Task: estimate the HSE06 on r2SCAN geometries result for an O atom (bonded to 4 Zn; 3.09 Å from the defect) at interstitial H (charge -1; as H on metal; nearest metals Zn at 1.6 Å, Ga at 2.6 Å, Zn at 2.7 Å, Zn at 3.0 Å and Ga at 3.0 Å) in amorphous Ga-Zn oxide (Ga:Zn = 1:5) (remark: such values missed their lab check; a learned potential made the glass; usually not the lowest form at this charge; includes a lasting rearrangement of the glass; the sign means little, as η is near 1).
Answer: quadrupole coupling C_Q of ¹⁷O 1.26 MHz